[PBEsol] indium aluminum antimonide (In2Al5Sb7) (No. 44), neutral Sb monovacancy (V_Sb) (site 1 of 4), 28-atom supercell: average outward relaxation of the first-neighbor shell around the defect = -0.314 angstrom, maximum host-atom displacement = 0.723 angstrom
[r2SCAN] LiTlSSe (I212121), Zn substituting for Li, 25% Zn: a-axis lattice constant = 5.849 angstrom, length of lattice vector b = 5.953 angstrom, c = 11.92 angstrom, average nearest-neighbor distance at the 4-coordinate dopant site = 2.399 angstrom, per-atom volume change ΔV/V0 = 1.892 %
[PBEsol] ordered Sn0.2Ge0.8S0.4Te0.6 (No. 160), (11-20) face, 6.1 Å thick: surface energy γ = 0.41 J/m2
[PBEsol] ordered Cd0.8Zn0.2Te (No. 8), neutral Cd monovacancy (V_Cd) (site 1 of 4), 30-atom simulation cell, with respect to the elemental phases (remark: doubtful): energy of formation = 2.34 eV
[HSE06] Al5N3As2 (No. 5): mass density = 3.808 g/cc, average nearest-neighbor distance ⟨dNN⟩ = 2.017 angstrom, a-axis lattice constant = 10.68 angstrom, length of lattice vector b = 4.864 angstrom, c = 7.629 angstrom, conventional unit-cell parameter β = 134.0 degrees
[LDA] ordered MoS0.5Se0.25Te1.25 (No. 156), neutral Mo monovacancy (V_Mo) (site 3 of 4), 36-atom simulation cell, with respect to the elemental phases (remark: doubtful: it includes the strain energy of another functional's geometry): energy of formation = 4.08 eV
[r2SCAN] NiZnGa (Pmmm), neutral Ni vacancy, 36-atom cell: near-Fermi-level density of states (DOS, window half-width ≈ 0.4 eV) = 0.357 states/eV per atom
[BEEF-vdW] copper zirconium telluride (Cu2ZrTe3) (No. 12), (001) face, 14.3 Å thick: near-Fermi-level density of states (DOS, window half-width ≈ 0.2 eV) = 0.092 states/eV per atom
[HSE06] Nb2Sn3 (Cmce), (001) surface, 10.6 Å film (remark: doubtful: it includes the strain energy of another functional's geometry): surface energy γ = 1.48 J/m2
[MACE-MPA-0 (machine-learned potential)] gallium aluminum arsenide (GaAl6As7) (No. 119), neutral As monovacancy (V_As) (site 4 of 4), 28-atom simulation cell, with respect to the elemental phases: energy of formation = 3.41 eV
[BEEF-vdW] Zr-Ir compound Zr5Ir3 (No. 193), substitutional Rh impurity at the Ir site (Rh_Ir), 1 of 12 replaced: near-Fermi-level density of states (DOS, window half-width ≈ 0.4 eV) = 0.897 states/eV per atom
[PBEsol] Ti-Pt compound TiPt3 (No. 139), (100) face, 9.7 Å thick: near-Fermi-level density of states (DOS, window half-width ≈ 0.2 eV) = 0.819 states/eV per atom
[HSE12s] zirconium tin sulfide (ZrSnS4), neutral Sn-on-Zr antisite (Sn_Zr) in a sheet, 36-atom supercell: CBM depth below vacuum = 5.37 eV
[MS1] cubic Laves phase NbCr2, substitutional Ge impurity at the Cr site (Ge_Cr), 1 of 16 replaced: substitutional energy = -1.59 eV
[HSE06] calcium iridium aluminum silicide (CaIrAl4Si2) (No. 123), substitutional Sr impurity at the Ca site (Sr_Ca), 1 of 4 replaced: near-Fermi-level density of states (DOS, window half-width ≈ 0.4 eV) = 0.173 states/eV per atom
[PBEsol] Ru-Ni-Al compound RuNiAl12 (No. 38), neutral Al monovacancy (V_Al) (next to 9 Al, 1 Ni and 1 Ru), 28-atom simulation cell, with respect to the elemental phases (remark: doubtful: a label or description may not fit the structure that was computed): energy of formation = -0.05 eV